- CaZrNi2 [P4/mmm]: r²SCAN spectral width of the indefinite-permittivity range 0.00 eV, average interband ε₂ between 800 and 2500 nm 34
- Ca3MgIn2 [P4/mmm]: r²SCAN spectral width of the indefinite-permittivity range 0.00 eV, average interband ε₂ between 800 and 2500 nm 22
- Rh3Zn3Sb [R-3m]: r²SCAN spectral width of the indefinite-permittivity range 0.00 eV, average interband ε₂ between 800 and 2500 nm 34
- Ca2Ag3Ge [Fmmm]: r²SCAN spectral width of the indefinite-permittivity range 0.00 eV, average interband ε₂ between 800 and 2500 nm 35
- Ca2NiRhN2 [Pmmm]: r²SCAN spectral width of the indefinite-permittivity range 0.70 eV, average interband ε₂ between 800 and 2500 nm 11
- Nb12IrPt3 [Pmmm]: r²SCAN spectral width of the indefinite-permittivity range 0.00 eV, average interband ε₂ between 800 and 2500 nm 69
- Sr3Mg2Au4 [C2/m]: r²SCAN spectral width of the indefinite-permittivity range 0.00 eV, average interband ε₂ between 800 and 2500 nm 33
- Y2PtIn [P4/mmm]: r²SCAN spectral width of the indefinite-permittivity range 0.00 eV, average interband ε₂ between 800 and 2500 nm 26
- Sc6PdAl5 [Cmmm]: r²SCAN spectral width of the indefinite-permittivity range 0.00 eV, average interband ε₂ between 800 and 2500 nm 30
- CaAgIn [Imm2]: r²SCAN spectral width of the indefinite-permittivity range 0.00 eV, average interband ε₂ between 800 and 2500 nm 27
- Mg2Pd3Sn [Cmmm]: r²SCAN spectral width of the indefinite-permittivity range 0.00 eV, average interband ε₂ between 800 and 2500 nm 25
- YAg3Al2 [Cmmm]: r²SCAN spectral width of the indefinite-permittivity range 0.00 eV, average interband ε₂ between 800 and 2500 nm 23
- Cu3Zn2Si [P63/mmc]: r²SCAN spectral width of the indefinite-permittivity range 0.00 eV, average interband ε₂ between 800 and 2500 nm 28
- MgTi [Cmme]: r²SCAN spectral width of the indefinite-permittivity range 0.00 eV, average interband ε₂ between 800 and 2500 nm 42
- LaMg4Rh2 [P42/mnm]: r²SCAN spectral width of the indefinite-permittivity range 0.00 eV, average interband ε₂ between 800 and 2500 nm 50
- Ba2Ca [R-3m]: r²SCAN spectral width of the indefinite-permittivity range 0.00 eV, average interband ε₂ between 800 and 2500 nm 26
- LaYPdZn [Amm2]: r²SCAN spectral width of the indefinite-permittivity range 0.00 eV, average interband ε₂ between 800 and 2500 nm 40
- LaPd2In3 [P6/mmm]: r²SCAN spectral width of the indefinite-permittivity range 0.00 eV, average interband ε₂ between 800 and 2500 nm 14
- Zr2S3 [C2/m]: r²SCAN spectral width of the indefinite-permittivity range 0.11 eV, average interband ε₂ between 800 and 2500 nm 14
- Er2NiAs2 [P63/mmc]: r²SCAN spectral width of the indefinite-permittivity range 0.14 eV, average interband ε₂ between 800 and 2500 nm 14
- Y2Au3Sn [Pmm2]: r²SCAN spectral width of the indefinite-permittivity range 0.00 eV, average interband ε₂ between 800 and 2500 nm 27
- Ca3Au3Sn2 [Cmcm]: r²SCAN spectral width of the indefinite-permittivity range 0.00 eV, average interband ε₂ between 800 and 2500 nm 30
- PrSi2 (praseodymium disilicide) [I41/amd]: r²SCAN spectral width of the indefinite-permittivity range 0.00 eV, average interband ε₂ between 800 and 2500 nm 36
- Sr3Ni4P4 [Immm]: r²SCAN spectral width of the indefinite-permittivity range 0.00 eV, average interband ε₂ between 800 and 2500 nm 19
- Ba3Au2Sn7 [Cmmm]: r²SCAN spectral width of the indefinite-permittivity range 0.00 eV, average interband ε₂ between 800 and 2500 nm 44
- ScMg14Zn [P4/mmm]: r²SCAN spectral width of the indefinite-permittivity range 0.00 eV, average interband ε₂ between 800 and 2500 nm 85
- Ba2Pt4InSn [P-3m1]: r²SCAN spectral width of the indefinite-permittivity range 0.29 eV, average interband ε₂ between 800 and 2500 nm 20
- Au2CuAl [I-4m2]: r²SCAN spectral width of the indefinite-permittivity range 0.00 eV, average interband ε₂ between 800 and 2500 nm 33
- Sr3Au4Ga4 [Immm]: r²SCAN spectral width of the indefinite-permittivity range 0.00 eV, average interband ε₂ between 800 and 2500 nm 42
- MgIn3Bi2 [I41/amd]: r2SCAN+rVV10 spectral width of the indefinite-permittivity range 0.00 eV, average interband ε₂ between 800 and 2500 nm 67
- BaCa6Mg6 [Immm]: r²SCAN spectral width of the indefinite-permittivity range 0.00 eV, average interband ε₂ between 800 and 2500 nm 27
- Y2In3Si [Pmm2]: r²SCAN spectral width of the indefinite-permittivity range 0.00 eV, average interband ε₂ between 800 and 2500 nm 34